Calculated properties

rutile GeO2 (space group P42/mnm), Sc on Ge's site by r2SCAN with HSE06 band edges (remark: a further charge may be stable; this method missed its lab check) => highest stable charge 0.00 e, lowest stable charge -1 e
bare wurtzite ZnO(10-10), ordered monolayer of the phosphonic acid C6H7O3P (R-PO(OH)2 → RPO3H* + H*, R = phenyl, H* on a surface anion), molecules packed at 3.98 per nm², 2 to a cell by BEEF-vdW on rev-vdW-DF2 geometries (remark: this kind of calculation missed its lab check; such changes were mostly too negative; protons moved, so the layer isn't quite the equation's product) => change in work function on coating (the step in the vacuum level, with no band bending) -0.43 eV
a-In-Zn-O (cation ratio In:Zn = 2:1), O atom (bonded to 1 In and 3 Zn at 1.95 to 2.19 Å), melt-quench model no. 3, without defects by r2SCAN with semicore states (remark: such values missed their lab check; a learned potential made the glass) => quadrupole coupling C_Q of ¹⁷O -0.85 MHz
bare tetragonal SrTiO3(001), TiO2-ended, ordered monolayer of the thiol C6H6S (R-SH → RS* + H*, R = phenyl, H* on a surface anion), molecules packed at 4.95 per nm², 3 to a cell by optB88-vdW on rev-vdW-DF2 geometries (remark: not checked against measurements; not every molecule is bonded to the surface; protons moved, so the layer isn't quite the equation's product) => reaction energy per molecule (from the uncoated surface and the gas, negative if favourable) -1.38 eV
amorphous InGaZnO_x (In/Ga/Zn molar ratio 1/2/1), O atom (bonded to 3 In and 1 Ga; 3.99 Å from the defect) at an O vacancy holding two H (charge 0; as two H on metals; the missing O was bonded to 1 In, 1 Ga and 1 Zn; nearest metals Zn at 1.8 Å, Ga at 2.1 Å, In at 2.6 Å, Ga at 3.1 Å and Ga at 3.2 Å) by r2SCAN meta-GGA (remark: such values missed their lab check; a learned potential made the glass) => quadrupole coupling C_Q of ¹⁷O 3.09 MHz, field-gradient asymmetry η 0.80
H_i in the interfacial region of Si3N4 on Si(001), 1.5 Å into amorphous Si3N4 from interface 2, bonded to 1 N at charge +1 and to 1 Si at charge -1, E_F at the Si VBM, H2 molecule reference by HISS (remark: one site in one model; not checked against measurements) => formation energy (charge +1) -1.39 eV
α-Al2O3 (space group R-3c), V on Al's site, neutral, 2 unpaired electrons, 1e20 defects/cm³ by HSE06 (partly with r2SCAN force constants) + T-matrix and Boltzmann transport (remark: the same calculation in r2SCAN missed its lab check; leaves out scattering by the defect's spin or reorientation) => mean phonon-defect scattering rate from the force-constant change alone (2 THz) 0.073 ns⁻¹, mean phonon-defect scattering rate from the force-constant change alone (3 THz) 0.38 ns⁻¹, mean phonon-defect scattering rate from the force-constant change alone (4 THz) 1.3 ns⁻¹, mean phonon-defect scattering rate from the force-constant change alone (6 THz) 7.4 ns⁻¹, mean phonon-defect scattering rate from the force-constant change alone (8 THz) 19 ns⁻¹, mean phonon-defect scattering rate from the force-constant change alone (12 THz) 49 ns⁻¹
TS1 (Si(OH)F2-OSiH3 + HF, Si–O cleavage, SiO2 cluster model, aq.), no further explicit waters, etchant at 1 mol/L, associative path; at this point: Si-F forms and H transfer by ωB97M-V/SMD//B3LYP-D4 => Si-O Wiberg bond order (bond to the leaving group) 0.79, intrinsic atomic orbital charge on the central Si 2.07 e, intrinsic atomic orbital charge on the leaving O -1.01 e, Si-F Wiberg bond order (forming bond) 0.22
hexagonal ruthenium metal (space group P63/mmc), C-N interstitial pair, 96-site supercell, C–N distance 2.68 Å, 2 shared host neighbors, C coordinated by 6 Ru and N by 6 Ru by r2SCAN meta-GGA => change in the relaxation volume on pairing -0.2 Å³, largest displacement of a host atom 0.22 Å, Bader charge of C -0.82 e, shortest C-Ru distance 2.00 Å, Bader charge of N -1.08 e, shortest N-Ru distance 2.00 Å
CF2CCHCCF* → CCCHCCF2* + F* step on the (101) face of Al/Cu-terminated θ-CuAl2 by rev-vdW-DF2 (remark: this method missed its lab check; the surface itself rearranges) => activation barrier from the adsorbed reactant 0.61 eV, energy of the transition state relative to the gas-phase reactant -3.21 eV
zinc-blende SiGe, Hg replacing Si, an ordered alloy, charge +1, spin 3/2, about Td symmetry, nucleus: Ge with 3 Si at 2.38 Å and 1 Hg at 2.59 Å, 2.59 Å from the atom with the most spin, mean of 4 alike by r2SCAN on HSE06 geometries (remark: the ground state is unsure; probably depends on the cell's size; sensitive to the k-mesh) => net spin on the atom (in its Voronoi cell) 0.217 electrons
gas-phase proton-transfer reaction BCl3 + CH3SH → BCl2SCH3 + HCl by CCSD(T)//ωB97X-D3(BJ) => reaction enthalpy at 298 K -6.9 kJ/mol